Simulation summary

| compound | symmetry | system | functional | result |
|---|---|---|---|---|
| WSi₂C₃ | I4̄m2 | (100) surface plane, 6.2 Å slab | DFT (LDA) | calculated band gap 0.00 eV |
| WRu₃ | I4/mmm | (100) surface plane, 5.7 Å slab | TM | density of states within about 0.2 eV of the Fermi level 1.196 states/eV per atom |